* hydroxylated m-HfO₂(1̄11) with terminal and bridging OH coverages of 2.3 and 2.3 nm⁻², Hf atom (in C6H18HfN3O3; bonded to 3 N and O, and to 2 O of the surface) of the adsorbed product of the step O-Hf(NMe2)3* + O3 → O-Hf(NMe2)2(NMeCH2-OOOH)* (earlier: Hf(NMe2)4 binds at O-H and loses NMe2 as HNMe2), 0.76 nm⁻² coverage: HSE06 ΔSCF on r2SCAN+rVV10 geometries (remark: its lab check passed, but had no case like this; its calibration, in a metal, may not carry over; the product may have lower forms; less sure for a transition metal in a compound) Hf 4f7/2 binding energy (referenced to the vacuum level of the adsorbate-free surface, calibrated to one measured line) 20.62 eV